Computed values

compound, symmetry, case, experiment, theory, Debye temperature from elastic constants [K]
KLiF2, P4/mmm, -, -, DFT-PBEsol, 426.5
Ga2AlP3, I-4m2, -, -, DFT-PBEsol, 457.6
TaSiC2, P3m1, -, -, DFT-PBEsol, 513.0
WGeTa, I4mm, -, -, DFT (r2SCAN), 311.7
RuIrCuAl, P4mm, -, -, DFT-PBEsol, 405.3
TaW2MoC4, Pmm2, -, -, DFT-PBEsol, 628.3
MgCdZnTe3, P3m1, -, -, DFT-PBEsol, 181.9
TiWC, P3m1, -, -, DFT-PBEsol, 485.9
hcp Re, P63/mmc, -, "Debye temperature = 430 K (calorimetric, low-temperature limit)", DFT-PBEsol, 401.6
Ca4SeO3, Pm-3m, -, -, PET-OMAD-S (machine-learned potential), 521.0
AlBNAs, R3m, -3% isotropic strain within the (0001) plane, -, DFT-PBEsol, 665.3
Li4H3Cl, Pm-3m, -, -, DFT-PBEsol, 730.7